Simulation summary

3C-SiC (space group F-43m), Ru on C's site, neutral / HSE06 (partly with r²SCAN force constants) + T-matrix and Boltzmann transport (remark: the same calculation in r2SCAN missed its lab check; may not be converged in the phonon mesh; from a small supercell, whose images affect the defect strongly) / lattice contribution to the thermal conductivity at 300 K with 1 × 10¹⁷ defects per cm³: 538 W/m-K / κ_L at 300 K with 1 × 10¹⁸ defects/cm³: 520 W/m-K / phonon contribution to the thermal conductivity at 300 K with 1 × 10¹⁹ defects per cm³: 426 W/m-K / lattice thermal conductivity at 300 K for a defect concentration of 1 × 10²⁰ cm⁻³: 202 W/m-K